First-principles data

Au2In6Sn (P-3m1), neutral Sn vacancy, 36-atom cell / DFT-r2SCAN / density of electronic states g(E) within roughly 0.4 eV on either side of the Fermi level 0.371 states/eV per atom
Al5Ga2InP8 (Pm), point defect B_Al (site 3 of 5), 1 in 10 / WC (remark: doubtful: it includes the strain energy of another functional's geometry) / substitution energy E_sub 1.6 eV
(11-20) CaIr2O6 surface (P-31m), 10.5 Å film / DFT-r2SCAN / surface energy σ 1.3 J/m2
Hf2Se4Te2Ti (C2/m), point defect Sb_Hf, 1 in 6 / r²SCAN+D3(BJ) / density of electronic states g(E) within roughly 0.4 eV on either side of the Fermi level 0.251 states/eV per atom
Al2B5N7 (R3m) / DFT-HSE06 / calculated largest gap near EF 4.302 eV / calculated gap between the highest occupied and lowest unoccupied levels 4.302 eV
S3Y2 (Pnma), point defect As_S (5-fold site), 4.17% As / DFT-HSE06 / calculated largest gap near EF 1.189 eV / calculated gap between the highest occupied and lowest unoccupied levels 1.189 eV / net spin magnetic moment per cell 1 μ_B / largest single-site spin moment (m_max) 0.469 μ_B [lab value: undoped S3Y2 (monoclinic, P21/m): band gap = 2.58 eV]
GaIn2La3 (P-3m1) / DFT-r2SCAN / average volume per atom 30 Å³ per atom
(10-11) Ag2Ca4Ga surface (R-3m), 8.8 Å film / DFT-r2SCAN / density of electronic states g(E) within roughly 0.2 eV on either side of the Fermi level 0.494 states/eV per atom
AuPSr2 (R3m) / DFT-HSE06 / average volume per atom 32 Å³ per atom
(11-20) Ag6Cu surface (R-3m), 7.1 Å film / DFT-HSE06 / density of electronic states g(E) within roughly 0.2 eV on either side of the Fermi level 0.242 states/eV per atom
Ba3PdSn3 (P-1) / DFT-r2SCAN (remark: doubtful: this method may have relaxed the cell to another structure than the given one) / density of electronic states g(E) within roughly 0.4 eV on either side of the Fermi level 0.366 states/eV per atom
(100) Ge2Si3Sn surface (I-4m2), 4.0 Å film, hydrogen-capped / WC / electron affinity (EA) 3.2 eV